DFT results

r2SCAN+U predicts that iron dititanate [C2/c] has a net spin moment of 0.00 μB per atom.

DFT (r2SCAN) gives the (0001) ScSnZr surface [P6$_{3}$/mmc] a surface formation energy of 1.37 J/m2.

DFT (r2SCAN) predicts that the (24-1) surface of Ba15CaO4F24 [Cm] has a surface formation energy of 0.37 J/m2.

r2SCAN+U predicts that the (011) surface of BaV8O16 [P-1] has a NH$_{3}$ adsorption energy at a metal or metalloid cation site of -1.11 eV.

In the lab, Ga (Cmce) shows a mean surface energy of 0.767 J/m² (283 to 293 K). DFT (r2SCAN) gives the (001) surface of Ga [Cmce] a surface formation energy of 0.76 J/m2.

DFT (r2SCAN) gives wurtzite-derived Mg$_{2}$N$_{3}$Sb an average volume per atom of 13.5 Å³ per atom.

DFT (r2SCAN) predicts that C15 Al$_{2}$Tm has a mean E$_{vac}$ for a set of vacancies of 1.83 eV.

r2SCAN+rVV10 gives the (012) surface of Pd2SnBi [Pmmn] a surface formation energy of 1.03 J/m2.

DFT (r2SCAN) predicts that the (01-12) surface of Pd7Ag6 [R-3m] has a workfunction of 4.72 eV.

DFT (r2SCAN) gives Sb as a dilute alloying solute in C40 niobium disilicide an E$_{sol}$(Sb) of 1.20 eV, an enthalpy of solution of Sb at saturation of 1.29 eV and a relaxation volume of the Sb solute of 9.1 Å^3.

r2SCAN+rVV10 predicts that N$_{6}$Pr$_{5}$U [C2/m] has a formation energy from the elements of -1.65 eV per atom.

DFT (r2SCAN) gives the (10$\bar{1}$) Co$_{2}$Fe$_{8}$Ga surface [C2/m] a surface formation energy of 2.29 J/m2.